Simulation summary

Formula  Theory  Remark  Reaction energy at infinite separation of the adsorbed species [eV]
splitting of CH$_{3}$CCH* into CH$_{3}$C* + CH* on the mixed aluminum/nickel-terminated NiAl(110) surface  rev-vdW-DF2  not checked against measurements  0.70
surface step Ru(C$_{2}$H$_{5}$)Cl(CO)$_{3}$* + H* → RuCl(CO)$_{3}$* + C$_{2}$H$_{6}$* on the (0001) face of ruthenium  RPBE//rev-vdW-DF2  this method puts whole depositions too far uphill; a ligand is bound by another atom than usual  -0.57